When a BaScTe3(110) slab (space group No. 12) (11.0 Å film) is calculated with GGA-PBEsol, the mean distance to the nearest neighbour is 2.918 Å, the distance between the film's outermost nuclei is 9.090 Å and the shortest distance between two atoms is 2.765 Å.

When a slab model of the (100) surface of CuBiO3 (about 10 Å thick (on the ordered crystal's own axes), with P for the outermost Bi) is calculated with GGA-PBEsol, the mean distance to the nearest neighbour is 1.856 Å, the height between the outermost atoms is 8.339 Å and the distance from a replaced site to the nearest atom of the rest of the film is 1.655 Å.

When a lead diselenide(110) slab (space group No. 205) (10.1 Å film) is calculated with GGA-PBEsol, the mean distance to the nearest neighbour is 2.581 Å, the distance between the film's outermost nuclei is 8.401 Å and the shortest distance between two atoms is 2.359 Å.

We ran r²SCAN on a Ti2RhSi2(100) slab (space group No. 127) (9.1 Å film) and found that its mean distance to the nearest neighbour is 2.460 Å, its distance between the film's outermost nuclei is 8.099 Å and its shortest distance between two atoms is 2.326 Å.

We ran HSE on a RbNa2Bi(110) slab (space group No. 225) (8.5 Å film) and found that its mean distance to the nearest neighbour is 3.335 Å, its distance between the film's outermost nuclei is 5.997 Å and its shortest distance between two atoms is 3.170 Å.

We ran GGA-PBEsol on a Ca3Co4Ga2(010) slab (space group No. 12) (8.2 Å film) and found that its mean distance to the nearest neighbour is 2.459 Å, its distance between the film's outermost nuclei is 6.484 Å and its shortest distance between two atoms is 2.244 Å.

We ran r²SCAN on a Pd3Ge(010) slab (space group No. 62) (7.8 Å film) and found that its mean distance to the nearest neighbour is 2.399 Å, its distance between the film's outermost nuclei is 6.721 Å and its shortest distance between two atoms is 2.379 Å.

We ran r²SCAN on a Cs2TcF6(11-20) slab (space group No. 164) (12.4 Å film) and found that its mean distance to the nearest neighbour is 2.179 Å, its distance between the film's outermost nuclei is 11.75 Å and its shortest distance between two atoms is 1.885 Å.

When an YScMn2CSi2(010) slab (space group No. 8) (9.2 Å film) is calculated with r²SCAN, the mean distance to the nearest neighbour is 2.151 Å, the distance between the film's outermost nuclei is 7.638 Å and the shortest distance between two atoms is 1.824 Å.

When a Mg3Ir2PdIn3(10-10) slab (space group No. 189) (19.9 Å film) is calculated with r²SCAN, the mean distance to the nearest neighbour is 2.730 Å, the distance between the film's outermost nuclei is 18.35 Å and the shortest distance between two atoms is 2.641 Å.

When a slab model of the (0001) surface of Ti4Al3 (about 11 Å thick, with In for the outermost Al) is calculated with GGA-PBEsol, the mean distance to the nearest neighbour is 2.721 Å, the height between the outermost atoms is 9.667 Å and the distance from a replaced site to the nearest atom of the rest of the film is 2.835 Å.

When an AgCd2AlO4(100) slab (space group No. 121) (12.6 Å film) is calculated with HSE, the mean distance to the nearest neighbour is 1.921 Å, the distance between the film's outermost nuclei is 12.04 Å and the shortest distance between two atoms is 1.728 Å.